crystal, space group, system, theory, remark, highest-frequency Γ mode without LO–TO splitting [cm⁻¹]
Hf2PS2, R-3m, -, optB88-vdW, without LO-TO splitting, 382
Y₄FeRuNi₂, I4/mmm, ε_biax = -2.25% in the (110) plane, PET-OMat-S (machine-learned potential), without LO-TO splitting, 215
Ca2Co4B4ON, Cmmm, +1.2% uniaxial strain along [100], DFT-r2SCAN, without LO-TO splitting, 1160
Cd4PbS5, R3m, -, PET-OMat-S (machine-learned potential), without LO-TO splitting, 285